Pb3SnS2Se2 in P4/mmm by DFT (r2SCAN) -> V/N 27.5 Å^3/atom
Y₆P₂As₃Sb in C2/m by DFT (PBEsol) -> V/N 23.9 Å^3/atom